PtBa2S3 [Immm] by hybrid DFT (HSE06) => calculated energy band gap 0.16 eV
V7Ba8O22 [C2/m] by r2SCAN+U shifted to the HSE06 gap => RI at 589 nm (vibration direction 21° from a) 2.14, index of refraction at 589 nm for light polarized 31° from the c-axis 2.53, index of refraction along b at a wavelength of 589 nm 3.29
GePH [Cmc21] by r2SCAN+rVV10 shifted to the HSE06 gap => refractive index along the a axis at 589 nm 3.49, index of refraction along b at a wavelength of 589 nm 3.23, c-axis refractive index at 589 nm 3.61
PdRuLa2 [Amm2] by DFT (r2SCAN) => interband ε_2 at 0.5 eV 54, interband ε_2 at 0.75 eV 41, interband ε_2 at 1 eV 26, interband ε_2 at 1.25 eV 23, interband ε_2 at 1.5 eV 33, interband ε_2 at 2 eV 21